Calculated properties

orthorhombic Ta<sub>3</sub>CoTe (Pmmn, orthorhombic)
functional: r2SCAN+rVV10
net magnetic moment μ: 0.00 μB/atom

monoclinic CaMgSi<sub>2</sub>N<sub>4</sub> (Pc, monoclinic)
functional: r2SCAN
heat of formation: -1.37 eV/atom

orthorhombic La<sub>4</sub>Pt<sub>5</sub>Bi (Pmmm, orthorhombic), no spin
functional: PBE
theoretical bandgap: 0.00 eV

MgCrO2 (Pmna)
functional: r2SCAN+U
crystallographic density D<sub>x</sub>: 3.98 g/cm3
formation energy with respect to competing phases: 333 meV/atom

rhombohedral NaZn<sub>4</sub>SbAs<sub>2</sub> (R-3m, rhombohedral)
functional: r2SCAN
heat of formation: -0.30 eV/atom

orthorhombic Na<sub>3</sub>TiF<sub>8</sub> (Cmcm, orthorhombic)
functional: r2SCAN
mean atomic volume: 13.3 Å³ per atom

chalcopyrite-type ZnSiP<sub>2</sub>
functional: r2SCAN
crystallographic density D<sub>x</sub>: 3.41 g/cm3
formation energy with respect to competing phases: -156 meV/atom
cohesive energy per atom: 3.63 eV/atom
measured: density = 3.39 g/cm³ (X-ray)

orthorhombic HfNi<sub>3</sub>Au<sub>2</sub> (Cmc2<sub>1</sub>, orthorhombic)
functional: r2SCAN
crystallographic density D<sub>x</sub>: 14.57 g/cm3
formation energy with respect to competing phases: 53 meV/atom
cohesive energy per atom: 4.84 eV/atom
density of states at the Fermi level: 0.45 per eV per atom

orthorhombic LuCoH<sub>4</sub> (Cmcm, orthorhombic)
functional: r2SCAN
shear elastic modulus: 50 GPa
Young modulus: 126 GPa

Mg5O3(TeO3)2 (R32)
functional: r2SCAN+rVV10
shear elastic modulus: 36 GPa
Young modulus: 86 GPa

orthorhombic Be<sub>2</sub>Al<sub>2</sub>O<sub>5</sub> (C222<sub>1</sub>, orthorhombic)
functional: r2SCAN
heat of formation: -3.03 eV/atom

Cr2O3 (R-3c)
functional: r2SCAN+U
crystallographic density D<sub>x</sub>: 5.20 g/cm3
formation energy with respect to competing phases: -171 meV/atom
measured: density = 5.21 g/cm³ (eskolaite, 298 K)

triclinic Mn<sub>3</sub>Fe<sub>2</sub>Ti<sub>3</sub>O<sub>12</sub> (P1, triclinic)
functional: r2SCAN+U
theoretical smallest valence-to-conduction band separation at the same k-point: 1.46 eV

orthorhombic K<sub>2</sub>PdAs<sub>2</sub> (Cmcm, orthorhombic)
functional: r2SCAN+rVV10
heat of formation: -0.61 eV/atom

L21 Pd<sub>2</sub>ZrIn
functional: r2SCAN
heat of formation: -0.75 eV/atom

orthorhombic Be<sub>3</sub>MnN<sub>4</sub> (Pmn2<sub>1</sub>, orthorhombic)
functional: PBE
largest atom-resolved magnetic moment: 0.86 Bohr magnetons
magnetization: 0.18 T
absolute DOS spin polarization at E<sub>F</sub>: 100 %
energy advantage of parallel spin alignment over the best alternative arrangement: 27.1 meV per magnetic atom

Ga3O2 (P-3m1)
functional: r2SCAN
theoretical bandgap: 0.00 eV

hexagonal BaFe<sub>2</sub>O<sub>4</sub> (P6<sub>3</sub>22, hexagonal)
functional: r2SCAN+rVV10
largest atom-resolved magnetic moment: 3.43 Bohr magnetons
magnetization: 0.00 T
energy advantage of parallel spin alignment over the best alternative arrangement: -508 meV per magnetic atom
measured: BaFe2O4 (Cmc21): ordered moment = 4.58 μB (for Fe)

tetragonal SrCrTeO<sub>6</sub> (P-42<sub>1</sub>m, tetragonal)
functional: r2SCAN+U+rVV10
net magnetic moment μ: 0.00 μB/atom

rhombohedral BeWN<sub>2</sub> (R3m, rhombohedral)
functional: PBE
heat of formation: -0.76 eV/atom

Co2NiSi (F-43m)
functional: r2SCAN
net magnetic moment μ: 0.89 μB/atom

tetragonal La<sub>2</sub>MgNi<sub>2</sub> (P4/mbm, tetragonal)
functional: r2SCAN
crystallographic density D<sub>x</sub>: 6.15 g/cm3
formation energy with respect to competing phases: -6 meV/atom
cohesive energy per atom: 4.02 eV/atom
density of states at the Fermi level: 0.71 per eV per atom

CsCr2F6 (C2/m)
functional: PBE+U
theoretical smallest valence-to-conduction band separation at the same k-point: 0.68 eV

Sc2VGaC2 (P-6m2)
functional: r2SCAN
crystallographic density D<sub>x</sub>: 4.68 g/cm3
formation energy with respect to competing phases: 116 meV/atom
cohesive energy per atom: 5.70 eV/atom
density of states at the Fermi level: 0.71 per eV per atom

tetragonal LuCrFeSi<sub>2</sub> (P4/nmm, tetragonal)
functional: r2SCAN
crystallographic density D<sub>x</sub>: 7.27 g/cm3
cohesive energy per atom: 4.88 eV/atom
density of states at the Fermi level: 0.33 per eV per atom

Sr2CoO3Cl (I4mm)
functional: HSE06
theoretical bandgap: 3.44 eV

triclinic LuMgV<sub>2</sub>O<sub>6</sub> (P1, triclinic)
functional: r2SCAN+U
crystallographic density D<sub>x</sub>: 6.19 g/cm3

trigonal EuAl<sub>2</sub>Ge<sub>2</sub> (P-3m1, trigonal)
functional: r2SCAN
shear elastic modulus: 43.7 GPa
Young modulus: 107 GPa

orthorhombic B<sub>3</sub>O<sub>4</sub>F (Cmc2<sub>1</sub>, orthorhombic)
functional: r2SCAN
mean atomic volume: 12.6 Å³ per atom

CoFeReO6 (P42nm)
functional: a learned potential, which relaxed it where DFT didn't
volume after relaxation with a machine-learning potential only: 10.54 Å³ per atom
ΔE<sub>f</sub> (MLIP-only relaxation): -1.518 eV/atom
ΔE<sub>hull</sub> from MLFF-only structural relaxation: 74 meV/atom

cubic La<sub>3</sub>ZnBr<sub>3</sub> (Pm-3m, cubic)
functional: r2SCAN
heat of formation: -1.49 eV/atom

KAu2BiP2 (C2/c)
functional: r2SCAN+rVV10
net magnetic moment μ: 0.00 μB/atom